Q: What does SCAN give for monoclinic Ge3Si3N8 in Pm, No. 6 (ε_biax = -1.5% in the (001) plane)?
A: The calculated band gap E_g is 3.91 eV.

Q: What does DFT-LDA give for hexagonal Ta4GeAlC2 in P-6m2, No. 187?
A: The N(E) within ~0.2 eV of E_F is 0.393 states/eV per atom.

Q: What does DFT (PBEsol) give for cubic lanthanum cobaltite in Pm-3m, No. 221 (P = 7.5 GPa) (remark: doubtful)?
A: The magnetization M is 0.30 Bohr magnetons per atom.
When LaCoO3 (perovskite, pseudocubic) is measured, the saturation moment per atom is 0.7 μB (10 K, per Co, at 25 kOe in plane; epitaxial film, tensile-strained on SrTiO3/Si(100), SQUID magnetometry).

Task: estimate the PET-OMat-S (machine-learned potential) result for cubic SrHF (strontium hydride fluoride) in F-43m, No. 216 (remark: without LO-TO splitting).
Answer: highest phonon wavenumber at q = 0 (without LO–TO splitting) 775 cm⁻¹

Task: estimate the SevenNet-0 (machine-learned potential) result for GeSn5N8 in Pm.
Answer: cell volume per atom 16.6 Å³ per atom

Task: estimate the DFT (PBE) result for monoclinic V2NbCN2 in Pm, No. 6.
Answer: calculated band gap E_g 0.00 eV

Q: What does MACE-MPA-0 (machine-learned potential) give for orthorhombic Fe2Co2PdNi3 in Pmm2, No. 25 (ε_biax = +2% in the (001) plane)?
A: The energy relative to the unstrained structure is 6.436 meV/atom and the average of the two in-plane principal stresses (tension taken as positive) is 3.997 GPa.

Q: What does HSE06@PBE give for zinc-blende beryllium sulfide in F-43m, No. 216?
A: The calculated minimum vertical band gap is 6.824 eV.

Task: estimate the DFT (PBE) result for cubic BaHfMoO6 in F-43m, No. 216.
Answer: enthalpy of formation -2.73 eV/atom

Task: estimate the DFT (PBEsol) result for rhombohedral Sc4Al3N7 in R-3m, No. 166.
Answer: directionally averaged hole effective mass (harmonic mean) 0.455 m_0

Task: estimate the DFT (PBEsol) result for trigonal CaMg2Bi2 in P-3m1, No. 164 (+1% uniaxial deformation along [1-100], cell otherwise fixed).
Answer: mean nearest-neighbour distance 2.996 Å, minimum distance from Mg to its nearest neighbors 2.924 Å and distance from Mg to its farthest first-shell neighbor 2.976 Å

Q: What does PET-MAD-S 1.6 (machine-learned potential) give for Zn8S5Se3 in P3m1 (-2% biaxial strain in the (0001) plane)?
A: The energy relative to the unstrained structure is 7.615 meV/atom and the average of the two in-plane principal stresses (tension taken as positive) is -3.019 GPa.